compound & space group & system & theory & remark & result \\
\hline
AgMgAsO4 & I-4 & Si on As's site & r2SCAN with HSE06 band edges & further charges may be stable & number of unpaired electrons in the 0 charge state 1; number of unpaired electrons in the -1 charge state 0.00 \\
marcasite FeTe2 & No. 58 & Va_Te & r2SCAN with HSE06 band edges & further charges may be stable & number of unpaired electrons in the -1 charge state 3; number of unpaired electrons in the -2 charge state 2; number of unpaired electrons in the -3 charge state 3 \\